First-principles data

Ge3Si3N8 (Cc) by PBE -> cell parameter a 8.059 Å, cell length b 13.94 Å, c-axis lattice parameter 5.827 Å
2H-SiC (P63mc, hexagonal), arsenic at the carbon position, under +1.5% of biaxial strain in the (0001) plane, 1 in 18 by PBE -> cell parameter a 3.136 Å, c-axis lattice parameter 5.156 Å, mean distance between the dopant and its 4 nearest neighbours 2.242 Å, atomic volume change ΔΩ/Ω0 1.691 %
TaWO4 (P-6m2, hexagonal), niobium at the tantalum position, 1 in 4 by rVV10 -> cell parameter a 2.930 Å, c-axis lattice parameter 9.821 Å, mean distance between the dopant and its 6 nearest neighbours 2.105 Å, atomic volume change ΔΩ/Ω0 0.116 %
ordered CdS0.5Se0.5 (P3m1, trigonal), gallium at the cadmium position (next to 1 S and 3 Se), 1 in 16 by PBEsol -> cell parameter a 4.214 Å, c-axis lattice parameter 13.76 Å, mean distance between the dopant and its 4 nearest neighbours 2.447 Å, atomic volume change ΔΩ/Ω0 -0.178 %
ordered Hf0.5Zr0.5Mo2 (F-43m, cubic) by PBEsol -> cell parameter a 7.512 Å
ZrNbO4 (P-4m2, tetragonal), hafnium at the zirconium position, 1 in 4 by PBE -> cell parameter a 3.590 Å, c-axis lattice parameter 5.166 Å, mean distance between the dopant and its 4 nearest neighbours 2.055 Å, atomic volume change ΔΩ/Ω0 -0.350 %
InGa3N4 (Cm) by r2SCAN -> cell parameter a 12.05 Å, cell length b 3.268 Å, c-axis lattice parameter 11.40 Å, density ρ 6.356 g/cc, average nearest-neighbor distance 1.971 Å, angle between the a and c axes of the conventional cell 117.8 deg
Fe3CoPd4Ni4 (Pmm2, orthorhombic), manganese at the iron position (next to 4 Co, 4 Ni and 4 Pd), 8.33% Mn by PBEsol -> cell parameter a 3.630 Å, cell length b 3.636 Å, c-axis lattice parameter 11.10 Å, mean distance between the dopant and its 12 nearest neighbours 2.583 Å, atomic volume change ΔΩ/Ω0 0.317 %
InCu7O4 (C2/m, monoclinic) by r2SCAN -> cell parameter a 6.343 Å, cell length b 5.975 Å, c-axis lattice parameter 9.091 Å
Ni (Fm-3m), Mn substituting for Ni, 12.5% Mn by PBEsol -> cell parameter a 3.488 Å, mean distance between the dopant and its 12 nearest neighbours 2.467 Å, atomic volume change ΔΩ/Ω0 2.179 %
CuGaSTe (I212121, orthorhombic), chlorine at the sulfur position, 1 in 8 by PBE -> cell parameter a 5.813 Å, cell length b 5.867 Å, c-axis lattice parameter 11.46 Å, mean distance between the dopant and its 4 nearest neighbours 2.893 Å, atomic volume change ΔΩ/Ω0 3.528 %
Sc2In3Al2N7 (R3m, rhombohedral), oxygen at the nitrogen position (site 2 of 7), 4.76% O by r2SCAN -> cell parameter a 3.152 Å, c-axis lattice parameter 54.24 Å, mean distance between the dopant and its 6 nearest neighbours 2.291 Å, atomic volume change ΔΩ/Ω0 0.320 %
Mg4SnSiO8 (F-43m), P substituting for O (next to 1 Si), 6.25% P by r2SCAN -> cell parameter a 8.504 Å, average nearest-neighbor distance at the doped site 2.110 Å, atomic volume change ΔΩ/Ω0 5.975 %
ordered W0.5Mo0.5SeS (P3m1, trigonal), bromine at the sulfur position (site 2 of 4), 1 in 12 by r2SCAN+rVV10 -> cell parameter a 3.244 Å, c-axis lattice parameter 25.73 Å, mean distance between the dopant and its 3 nearest neighbours 2.660 Å, atomic volume change ΔΩ/Ω0 1.075 %
ordered In0.5Ga0.5Te (R-3m, rhombohedral), cadmium at the indium position, 1 in 13 by r2SCAN -> cell parameter a 4.291 Å, c-axis lattice parameter 20.82 Å, mean distance between the dopant and its 6 nearest neighbours 3.036 Å, atomic volume change ΔΩ/Ω0 -0.248 %
ilmenite-type LiAsO3, tin at the arsenic position, 12.5% Sn by PBE -> cell parameter a 4.963 Å, c-axis lattice parameter 14.51 Å, mean distance between the dopant and its 6 nearest neighbours 2.073 Å, atomic volume change ΔΩ/Ω0 2.948 %